Ga(OH)2(H2O)–OGa(OH)2(H2O) in an aqueous environment, reactant state, dash marks the bond to be attacked / B3LYP-D4/C-PCM / Ga–O distance to the leaving group: 1.939 Å
third transition state in the aqueous cleavage of the Ga-O bond of GaF2(H2O)-OGa(OH)2(H2O) (a cluster model of Ga2O3) by HF with H3O⁺, 3 further explicit waters, etchant at 1 mol/L, its parts already together, a path on which the metal first binds the new group; at this point: Ga-O breaks and H transfer / B3LYP-D4/C-PCM / Ga–O distance to the leaving group: 2.446 Å / unsigned wavenumber of the imaginary mode: 499 cm^-1